First-principles data

B2 MnRh by PBEsol+SOC => electronic density of states near the Fermi level (within about 0.2 eV) 0.797 states/eV per atom, max. atomic spin moment m$_s$ 3.447 μ_B, maximum absolute local orbital moment 0.025 μ_B [observed: MnRh (tetragonal CuAu (L1_0) type, P4/mmm): ordered moment = 2.3 μB (for Mn, 77 K, neutron diffraction)]
CdPb$_4$S$_2$Se$_3$ (R3m) by PET-OMat-S (machine-learned potential) (remark: without LO-TO splitting) => top zone-centre optical mode 218 cm-1
Ti$_2$InTe$_4$ (titanium indium telluride) (P2/m), lattice parameters set to Zr$_2$InTe$_4$ values by PBEsol => Debye temperature from elastic wave velocities 173.6 K
TaRuSi (tantalum ruthenium silicide) (Pnma) by LAK => electronic density of states near the Fermi level (within about 0.4 eV) 0.540 states/eV per atom
MgVRh2 (Fm-3m) by r2SCAN-L => net spin moment 0.2 μB/atom
Co-Pt compound CoPt$_7$ (I4/mmm), (001) biaxial strain, ε = +1.6% by PBEsol => net spin moment 0.5 μB/atom
SrRuO$_3$ (strontium ruthenium oxide) (P6$_3$mc) by r2SCAN => electronic density of states near the Fermi level (within about 0.2 eV) 0.653 states/eV per atom
HgCN2 (P21/c) by HSE06 => absorption edge at α = 10 μm⁻¹ 4.094 eV, reflectance at 589 nm 13.86 %, n at 589 nm 2.186, imaginary refractive index (589 nm) 0.000, n at 193 nm 2.135, imaginary refractive index (193 nm) 0.673